Computed values

formula & space group & case & functional & remark & low-frequency dielectric constant \\
\hline
Cs1 O3 Rb1 Sn2 & #5 & in the unit cell of CsKSn2O3 & DFT-r2SCAN & - & 8 \\
Au1 Ba1 Sb1 Sr1 & #216 & - & DFT-PBEsol & doubtful & 35 \\